Task: estimate the DFT (r2SCAN) result for InGaO2 (R-3m).
Answer: mean phonon frequency ⟨ω⟩ for In atoms 124 cm-1, mean phonon frequency ⟨ω⟩ for Ga atoms 232 cm-1 and mean phonon frequency ⟨ω⟩ for O atoms 446 cm-1

Task: estimate the DFT (r2SCAN) result for orthorhombic UVSe3 (Pnma).
Answer: mean phonon frequency ⟨ω⟩ for U atoms 82 cm-1, mean phonon frequency ⟨ω⟩ for V atoms 188 cm-1 and mean phonon frequency ⟨ω⟩ for Se atoms 146 cm-1

Q: What does r²SCAN+rVV10 give for monoclinic C8H8Br2 (P2_1/c)?
A: The mean phonon frequency ⟨ω⟩ for C atoms is 824 cm-1, the mean phonon frequency ⟨ω⟩ for H atoms is 1630 cm-1 and the mean phonon frequency ⟨ω⟩ for Br atoms is 119 cm-1.

Q: What does r²SCAN+rVV10 give for MgCdSn2As4 (I-4)?
A: The mean phonon frequency ⟨ω⟩ for Mg atoms is 244 cm-1, the mean phonon frequency ⟨ω⟩ for Cd atoms is 99 cm-1, the mean phonon frequency ⟨ω⟩ for Sn atoms is 134 cm-1 and the mean phonon frequency ⟨ω⟩ for As atoms is 165 cm-1.

Q: What does DFT (r2SCAN) give for LaMg2Pd (Cmcm)?
A: The mean phonon frequency ⟨ω⟩ for La atoms is 83 cm-1, the mean phonon frequency ⟨ω⟩ for Mg atoms is 207 cm-1 and the mean phonon frequency ⟨ω⟩ for Pd atoms is 89 cm-1.

Q: What does r²SCAN+U give for Na4NiTeO6 (P-1)?
A: The mean phonon frequency ⟨ω⟩ for Na atoms is 222 cm-1, the mean phonon frequency ⟨ω⟩ for Ni atoms is 219 cm-1, the mean phonon frequency ⟨ω⟩ for Te atoms is 254 cm-1 and the mean phonon frequency ⟨ω⟩ for O atoms is 441 cm-1.

Q: What does r²SCAN+rVV10 give for trigonal HfSeS (P3m1)?
A: The mean phonon frequency ⟨ω⟩ for Hf atoms is 111 cm-1, the mean phonon frequency ⟨ω⟩ for Se atoms is 160 cm-1 and the mean phonon frequency ⟨ω⟩ for S atoms is 260 cm-1.

Q: What does DFT (r2SCAN) give for hexagonal NbAu2 (P6/mmm)?
A: The mean phonon frequency ⟨ω⟩ for Nb atoms is 144 cm-1 and the mean phonon frequency ⟨ω⟩ for Au atoms is 119 cm-1.

Q: What does DFT (r2SCAN) give for Sr2YRuO6 (P21/c)?
A: The mean phonon frequency ⟨ω⟩ for Sr atoms is 125 cm-1, the mean phonon frequency ⟨ω⟩ for Y atoms is 206 cm-1, the mean phonon frequency ⟨ω⟩ for Ru atoms is 270 cm-1 and the mean phonon frequency ⟨ω⟩ for O atoms is 391 cm-1.

Task: estimate the r²SCAN+rVV10 result for monoclinic Sn2SiS4 (P2_1/c).
Answer: mean phonon frequency ⟨ω⟩ for Sn atoms 82 cm-1, mean phonon frequency ⟨ω⟩ for Si atoms 387 cm-1 and mean phonon frequency ⟨ω⟩ for S atoms 235 cm-1

Q: What does DFT (r2SCAN) give for LuCuO2 (R-3m)?
A: The mean phonon frequency ⟨ω⟩ for Lu atoms is 128 cm-1, the mean phonon frequency ⟨ω⟩ for Cu atoms is 158 cm-1 and the mean phonon frequency ⟨ω⟩ for O atoms is 450 cm-1.

Q: What does DFT (r2SCAN) give for orthorhombic AgCu2PS4 (Pmn2_1)?
A: The mean phonon frequency ⟨ω⟩ for Ag atoms is 71 cm-1, the mean phonon frequency ⟨ω⟩ for Cu atoms is 114 cm-1, the mean phonon frequency ⟨ω⟩ for P atoms is 373 cm-1 and the mean phonon frequency ⟨ω⟩ for S atoms is 268 cm-1.

Task: estimate the DFT (r2SCAN) result for monoclinic Tl2Pt(CN)4 (P2_1/c).
Answer: mean phonon frequency ⟨ω⟩ for Tl atoms 44 cm-1, mean phonon frequency ⟨ω⟩ for Pt atoms 122 cm-1, mean phonon frequency ⟨ω⟩ for C atoms 725 cm-1 and mean phonon frequency ⟨ω⟩ for N atoms 507 cm-1

Q: What does r²SCAN+U give for tetragonal Ni2PdF6 (P4_2/mnm)?
A: The mean phonon frequency ⟨ω⟩ for Ni atoms is 232 cm-1, the mean phonon frequency ⟨ω⟩ for Pd atoms is 171 cm-1 and the mean phonon frequency ⟨ω⟩ for F atoms is 304 cm-1.

Task: estimate the DFT (r2SCAN) result for monoclinic Na3Sr2TaO6 (C2/m).
Answer: mean phonon frequency ⟨ω⟩ for Na atoms 191 cm-1, mean phonon frequency ⟨ω⟩ for Sr atoms 158 cm-1, mean phonon frequency ⟨ω⟩ for Ta atoms 171 cm-1 and mean phonon frequency ⟨ω⟩ for O atoms 397 cm-1

Task: estimate the DFT (r2SCAN) result for Sr2CuRhO5 (Cmc21).
Answer: mean phonon frequency ⟨ω⟩ for Sr atoms 144 cm-1, mean phonon frequency ⟨ω⟩ for Cu atoms 187 cm-1, mean phonon frequency ⟨ω⟩ for Rh atoms 232 cm-1 and mean phonon frequency ⟨ω⟩ for O atoms 395 cm-1

Task: estimate the DFT (r2SCAN) result for B11 TiAg (P4/nmm).
Answer: mean phonon frequency ⟨ω⟩ for Ti atoms 223 cm-1 and mean phonon frequency ⟨ω⟩ for Ag atoms 108 cm-1

Task: estimate the r²SCAN+rVV10 result for GaSiTe (R-3m).
Answer: mean phonon frequency ⟨ω⟩ for Ga atoms 169 cm-1, mean phonon frequency ⟨ω⟩ for Si atoms 317 cm-1 and mean phonon frequency ⟨ω⟩ for Te atoms 111 cm-1

Task: estimate the DFT (r2SCAN) result for BaCaAlF7 (P2/c).
Answer: mean phonon frequency ⟨ω⟩ for Ba atoms 98 cm-1, mean phonon frequency ⟨ω⟩ for Ca atoms 233 cm-1, mean phonon frequency ⟨ω⟩ for Al atoms 466 cm-1 and mean phonon frequency ⟨ω⟩ for F atoms 300 cm-1

Q: What does r²SCAN+rVV10 give for monoclinic titanium tetrafluoride (TiF4) (P2_1/c)?
A: The mean phonon frequency ⟨ω⟩ for Ti atoms is 355 cm-1 and the mean phonon frequency ⟨ω⟩ for F atoms is 316 cm-1.

Task: estimate the r²SCAN+rVV10 result for C14H26CoO6 (P-1).
Answer: mean phonon frequency ⟨ω⟩ for Co atoms 211 cm-1, mean phonon frequency ⟨ω⟩ for H atoms 1643 cm-1, mean phonon frequency ⟨ω⟩ for C atoms 806 cm-1 and mean phonon frequency ⟨ω⟩ for O atoms 494 cm-1

Task: estimate the DFT (r2SCAN) result for triclinic Pr2SiO4(CN2) (P-1).
Answer: mean phonon frequency ⟨ω⟩ for Pr atoms 138 cm-1, mean phonon frequency ⟨ω⟩ for Si atoms 594 cm-1, mean phonon frequency ⟨ω⟩ for C atoms 862 cm-1, mean phonon frequency ⟨ω⟩ for O atoms 468 cm-1 and mean phonon frequency ⟨ω⟩ for N atoms 563 cm-1

Q: What does r²SCAN+rVV10 give for orthorhombic CsAgNpS3 (Cmcm)?
A: The mean phonon frequency ⟨ω⟩ for Cs atoms is 61 cm-1, the mean phonon frequency ⟨ω⟩ for Ag atoms is 98 cm-1, the mean phonon frequency ⟨ω⟩ for Np atoms is 102 cm-1 and the mean phonon frequency ⟨ω⟩ for S atoms is 226 cm-1.

Q: What does r²SCAN+U give for 8H-BaMnO3 (P63/mmc)?
A: The mean phonon frequency ⟨ω⟩ for Ba atoms is 101 cm-1, the mean phonon frequency ⟨ω⟩ for Mn atoms is 334 cm-1 and the mean phonon frequency ⟨ω⟩ for O atoms is 419 cm-1.

Q: What does r²SCAN+U give for trigonal RbMo(SO4)2 (P-3)?
A: The mean phonon frequency ⟨ω⟩ for Rb atoms is 71 cm-1, the mean phonon frequency ⟨ω⟩ for Mo atoms is 221 cm-1, the mean phonon frequency ⟨ω⟩ for S atoms is 689 cm-1 and the mean phonon frequency ⟨ω⟩ for O atoms is 511 cm-1.

Q: What does DFT (r2SCAN) give for cubic dizirconium carbide (Fd-3m)?
A: The mean phonon frequency ⟨ω⟩ for Zr atoms is 189 cm-1 and the mean phonon frequency ⟨ω⟩ for C atoms is 534 cm-1.

Task: estimate the DFT (r2SCAN) result for ErAu2In (Fm-3m).
Answer: mean phonon frequency ⟨ω⟩ for Er atoms 99 cm-1, mean phonon frequency ⟨ω⟩ for Au atoms 60 cm-1 and mean phonon frequency ⟨ω⟩ for In atoms 101 cm-1

Q: What does DFT (r2SCAN) give for hexagonal CoSn (P6/mmm)?
A: The mean phonon frequency ⟨ω⟩ for Co atoms is 187 cm-1 and the mean phonon frequency ⟨ω⟩ for Sn atoms is 132 cm-1.

Task: estimate the r²SCAN+rVV10 result for hexagonal Am4OBr6 (P6_3mc).
Answer: mean phonon frequency ⟨ω⟩ for Am atoms 66 cm-1, mean phonon frequency ⟨ω⟩ for O atoms 339 cm-1 and mean phonon frequency ⟨ω⟩ for Br atoms 101 cm-1

Task: estimate the r²SCAN+rVV10 result for orthorhombic Ag2CdSiTe2Se2 (Fmm2).
Answer: mean phonon frequency ⟨ω⟩ for Ag atoms 78 cm-1, mean phonon frequency ⟨ω⟩ for Cd atoms 88 cm-1, mean phonon frequency ⟨ω⟩ for Si atoms 330 cm-1, mean phonon frequency ⟨ω⟩ for Te atoms 112 cm-1 and mean phonon frequency ⟨ω⟩ for Se atoms 146 cm-1

Q: What does DFT (r2SCAN) give for triclinic Ba2PN3 (P-1)?
A: The mean phonon frequency ⟨ω⟩ for Ba atoms is 97 cm-1, the mean phonon frequency ⟨ω⟩ for P atoms is 518 cm-1 and the mean phonon frequency ⟨ω⟩ for N atoms is 489 cm-1.

Task: estimate the DFT (r2SCAN) result for MgPtAsO6 (P-31c).
Answer: mean phonon frequency ⟨ω⟩ for Mg atoms 264 cm-1, mean phonon frequency ⟨ω⟩ for Pt atoms 210 cm-1, mean phonon frequency ⟨ω⟩ for As atoms 266 cm-1 and mean phonon frequency ⟨ω⟩ for O atoms 492 cm-1